## interstitial Sr in amorphous HfO2, total charge +2, sample mean over the set of cells
PBEsol on r2SCAN geometries results
remark: not checked against measurements; a learned potential made the glass; a lower path may be missing; a saddle is unconfirmed; the glass settles at the lowest site, which raises the barrier
barrier to diffuse 10 Å from its lowest-energy site: 5.65 eV